{"formula": "rhombohedral BrFGdH", "sg": "R-3m", "xc": "r2SCAN+rVV10", "magnetization M [μB/atom]": 0.00}
{"formula": "orthorhombic Co6Ga5Nb", "sg": "Cmmm", "xc": "r2SCAN", "magnetization M [μB/atom]": 0.00}
{"formula": "Ba4Zn3Ge", "sg": "Pmm2", "xc": "r2SCAN", "magnetization M [μB/atom]": 0.05}
{"formula": "hexagonal FeO8Pt3", "sg": "P63mc", "xc": "r2SCAN", "magnetization M [μB/atom]": 0.33}
{"formula": "monoclinic AmO4Rb3", "sg": "P2/c", "xc": "r2SCAN", "magnetization M [μB/atom]": 0.50}
{"formula": "hexagonal C2GaInMn4", "sg": "P-6m2", "xc": "r2SCAN", "magnetization M [μB/atom]": 0.00}
{"formula": "orthorhombic CoMnP2", "sg": "Pmn21", "xc": "r2SCAN", "magnetization M [μB/atom]": 0.00}
{"formula": "trigonal AgBr6Mn2", "sg": "P-31m", "xc": "r2SCAN+U+rVV10", "magnetization M [μB/atom]": 1.00}
{"formula": "orthorhombic Al5CeNi2", "sg": "Immm", "xc": "r2SCAN", "magnetization M [μB/atom]": 0.00}
{"formula": "orthorhombic Hf2In3Sc3", "sg": "Immm", "xc": "r2SCAN", "magnetization M [μB/atom]": 0.00}
{"formula": "orthorhombic CuInTi", "sg": "Cmcm", "xc": "r2SCAN", "magnetization M [μB/atom]": 0.00}
{"formula": "rhombohedral Hf3MnSe6", "sg": "R-3", "xc": "r2SCAN", "magnetization M [μB/atom]": 0.00}
{"formula": "rhombohedral Na3S8SnU3", "sg": "R-3m", "xc": "r2SCAN", "magnetization M [μB/atom]": 0.47}
{"formula": "orthorhombic Al2MnY", "sg": "Cmcm", "xc": "r2SCAN", "magnetization M [μB/atom]": 0.80}
{"formula": "orthorhombic CoNiY2Zn", "sg": "Imm2", "xc": "r2SCAN", "magnetization M [μB/atom]": 0.00}
{"formula": "Fe3CoRh12", "sg": "P4/mmm", "xc": "r2SCAN", "magnetization M [μB/atom]": 0.50}
{"formula": "monoclinic BaMoO8V2", "sg": "C2/m", "xc": "r2SCAN+U", "magnetization M [μB/atom]": 0.00}
{"formula": "rhombohedral I6Na2PuTl", "sg": "R3", "xc": "r2SCAN+U", "magnetization M [μB/atom]": 0.50}
{"formula": "monoclinic plutonyl(VI) sulfate", "sg": "P21/c", "xc": "r2SCAN", "magnetization M [μB/atom]": 0.25}
{"formula": "FeRh6Ir5", "sg": "Immm", "xc": "r2SCAN", "magnetization M [μB/atom]": 0.00}
{"formula": "C9H4MnN2O4", "sg": "P21/c", "xc": "r2SCAN+rVV10", "magnetization M [μB/atom]": 0.00}
{"formula": "rhombohedral Ba2HfIrO6", "sg": "R-3m", "xc": "r2SCAN", "magnetization M [μB/atom]": 0.10}
{"formula": "tetragonal FeNNi2Pd", "sg": "P4/mmm", "xc": "r2SCAN", "magnetization M [μB/atom]": 0.86}
{"formula": "Nb3O8", "sg": "Pmma", "xc": "r2SCAN", "magnetization M [μB/atom]": 0.09}